r2SCAN+rVV10 predicts that orthorhombic HfMoGe(210) (Pnma) has a surface energy of 2.3 J/m².
DFT (r2SCAN) predicts that tetragonal TiV3 (P4/nmm) (remark: the magnetic order is undecided) has a largest atomic moment of 0.72 μB, a magnetisation of 0.00 T, a size of the spin polarisation at Fermi level of 0.00 % and a lead of parallel spins over the best other order of -4 meV per magnetic atom.
r2SCAN+rVV10 gives the (10-11) surface of InAlSe3 (P61) a surface energy of 0.5 J/m².
DFT (r2SCAN) predicts that tetragonal Cs2MgSnTe4 (I-42m) has a net moment of 0.0 μB per atom.
DFT (r2SCAN) gives hexagonal Ca2PdGe3 (P6/mmm) a density of 5.12 g/cm³, an energy above competing phases of -39 meV/atom, a cohesive energy of 4.06 eV/atom and a states at Fermi level of 0.21 per eV per atom.
r2SCAN+U gives monoclinic Sr5Cr5O14 (Cm) a volume of 13 Å³ per atom.
DFT-PBEsol predicts that tetragonal Mn3Ni7Ge2 (I4/mmm) has a phonon-limited resistivity at 300 K along the best direction of 20.32 μΩ cm, a mean spin polarisation of a current that phonons alone scatter of 76 %, a size of the mean spin polarisation of a current that phonons alone scatter of 76 % and a largest spin polarisation along any direction of a current that phonons alone scatter of 79 %.
r2SCAN+U predicts that cubic Cs2TlFeF6 (Fm-3m) has a lowest optical vibration at Γ in either order of 32 cm⁻¹ and a spin-phonon shift at Γ of 1 cm⁻¹.
r2SCAN, for the best-conducting or the mean polarisation gives cubic Nb3Pd (Pm-3n) (remark: above a zero of ε1 at 0.31 eV that is too damped to count) an energy of the lowest plasmon for the best-conducting or the mean polarisation of 9.98 eV.
DFT (r2SCAN) gives the (001) surface of Ba2FeO4 (P21/c) a surface energy of 0.6 J/m².
DFT (r2SCAN) gives MgInCrS4 (Imma) a bulk modulus of 78 GPa.
vdW-DF3-opt2 predicts that PtSnSe (P213) has a calculated band gap of 0.4 eV.